Li6Au5Cd (Immm) | r²SCAN | volume-normalized absorption cross section of a small nanosphere in water (400–700 nm) 13 μm²/μm³ | volume-normalized absorption cross section of a small nanosphere in water (700–1350 nm) 3.2 μm²/μm³
La3Ni2Ge7 (Cmmm) | r²SCAN | volume-normalized absorption cross section of a small nanosphere in water (400–700 nm) 15 μm²/μm³ | volume-normalized absorption cross section of a small nanosphere in water (700–1350 nm) 4.2 μm²/μm³
MgPd5Ga (P4/mmm) | r²SCAN | volume-normalized absorption cross section of a small nanosphere in water (400–700 nm) 19 μm²/μm³ | volume-normalized absorption cross section of a small nanosphere in water (700–1350 nm) 5.9 μm²/μm³
Ag2TeSe3 (Immm) | r²SCAN | volume-normalized absorption cross section of a small nanosphere in water (400–700 nm) 16 μm²/μm³ | volume-normalized absorption cross section of a small nanosphere in water (700–1350 nm) 2.8 μm²/μm³
Ca2Cu2Sn (C2/c) | r²SCAN | volume-normalized absorption cross section of a small nanosphere in water (400–700 nm) 25 μm²/μm³ | volume-normalized absorption cross section of a small nanosphere in water (700–1350 nm) 5.2 μm²/μm³
Ta2VW5 (I4/mmm) | r²SCAN | volume-normalized absorption cross section of a small nanosphere in water (400–700 nm) 12 μm²/μm³ | volume-normalized absorption cross section of a small nanosphere in water (700–1350 nm) 4.5 μm²/μm³
Sc2Pd2Al3 (C2/m) | r²SCAN | volume-normalized absorption cross section of a small nanosphere in water (400–700 nm) 22 μm²/μm³ | volume-normalized absorption cross section of a small nanosphere in water (700–1350 nm) 5.3 μm²/μm³
PtCd2Ga (P6_3/mmc) | r²SCAN | volume-normalized absorption cross section of a small nanosphere in water (400–700 nm) 13 μm²/μm³ | volume-normalized absorption cross section of a small nanosphere in water (700–1350 nm) 4.5 μm²/μm³
Sn4As3Se (Cmmm) | r²SCAN+rVV10 | volume-normalized absorption cross section of a small nanosphere in water (400–700 nm) 8.2 μm²/μm³ | volume-normalized absorption cross section of a small nanosphere in water (700–1350 nm) 5.2 μm²/μm³
SbSe (P-3m1) | r²SCAN+rVV10 | volume-normalized absorption cross section of a small nanosphere in water (400–700 nm) 7.4 μm²/μm³ | volume-normalized absorption cross section of a small nanosphere in water (700–1350 nm) 2.0 μm²/μm³
MgNi2Al9 (I41/amd) | r²SCAN | volume-normalized absorption cross section of a small nanosphere in water (400–700 nm) 9.9 μm²/μm³ | volume-normalized absorption cross section of a small nanosphere in water (700–1350 nm) 2.3 μm²/μm³
Rh2SiBi (Pmc2_1) | r²SCAN | volume-normalized absorption cross section of a small nanosphere in water (400–700 nm) 12 μm²/μm³ | volume-normalized absorption cross section of a small nanosphere in water (700–1350 nm) 4.0 μm²/μm³